First-principles data

Task: estimate the r2SCAN result for P at the Σ5 (001) twist grain boundary in fcc Cu (one solute atom per 0.64 nm²) (remark: this method missed its lab check).
Answer: solute segregation energy to the lowest-energy site from a substitutional site in bulk Cu (negative if bound) -0.50 eV